Simulation summary

rVV10 run on HfPt3S8 in P-3m1 finished: formation energy = -0.78 eV per atom
PET-OMAD-S (machine-learned potential) run on In2Ga3As4Sb in R3m, (0001) biaxial strain, ε = +2% (remark: without LO-TO splitting) finished: highest zone-center phonon = 246 cm⁻¹
DFT (PBEsol) run on YMn2Ga2 in I4/mmm (remark: not the ground state) finished: bulk modulus = 99 GPa
DFT (PBEsol) run on ZrNbMo4 in P-3m1 finished: volume = 16.4 Å³ per atom
HSE06 hybrid DFT run on Ti3HfCu2 in P4/mmm finished: theoretical band gap = 0.00 eV
DFT (PBEsol) run on MgPt2In in P4/mmm finished: volume = 16.3 Å³ per atom
revTPSS run on Ti3SnO8 in P-43m finished: volume = 9.9 Å³ per atom
OFR2 run on nickel digermanide in Fm-3m, cell parameters taken from NiSi2 finished: magnetic moment = 0.00 μB per atom